Computed values

Compound & Space group & Functional & Result & measured \\
\hline
ordered Ga$_{0.5}$Al$_{0.5}$P & No. 160 & PET-OMAD-S (machine-learned potential) & elastic constant C44 32.83 GPa & - \\
Mg$_3$Lu & No. 221 & PBEsol & elastic constant C44 41.74 GPa; Poisson's ratio (Hill average) 0.335 & - \\
CaMnFeP$_2$ & No. 119 & PET-OMat-S (machine-learned potential) & elastic constant C44 84.93 GPa; Poisson's ratio (Hill average) 0.142; longitudinal speed of sound in a polycrystal 6.245 km/s; transverse speed of sound in a polycrystal 4.034 km/s; elastic Debye temperature 537.9 K & - \\
NaCl-type cadmium(II) telluride & - & PBEsol & elastic constant C44 15.20 GPa; Poisson's ratio (Hill average) 0.335; longitudinal speed of sound in a polycrystal 3.384 km/s; transverse speed of sound in a polycrystal 1.684 km/s; elastic Debye temperature 187.3 K & CdTe (F-43m): longitudinal speed of sound 3.08 km/s; CdTe (sphalerite, F-43m): Debye temperature 164 K (0 K); CdTe (zincblende, F-43m): Poisson's ratio 0.41, transverse speed of sound 1.7 km/s (300 K) \\